Computed values

- normal-density amorphous SiO2 generated by bond switching, reaction Si-O + H2 → Si-H + H-O of one molecule with one Si-O bond, single reaction site picked for a low TS: breaking bond 1.62 Å, first shell of attacked Si 4 O, first shell of leaving O 2 Si, angle at leaving atom 122°: r²SCAN+rVV10 (remark: the glass is a bond-switching model; the attacked bond doesn't fully break) calculated gap of the cell at Γ (at the transition state) 5.99 eV, calculated gap of the cell at Γ (in the product) 5.63 eV
- non-crystalline LaAlO3, reaction Al-O + H2 → Al-H + H-O of one molecule with one Al-O bond, at one 1.76 Å bond picked for a low transition state, with the attacked Al bonded to 4 O, and the leaving O to 1 Al and 3 La at angles of 84°, 123° and 131° to the bond, with the molecule beside it, before it reacts: r²SCAN+rVV10 (remark: a learned potential made the glass; other bonds change too) Bader charge of the attacked Al 2.47 e, Bader charge of the leaving O -1.54 e, Bader charge of the molecule's attacking H -0.03 e, Bader charge of the transferred H 0.00 e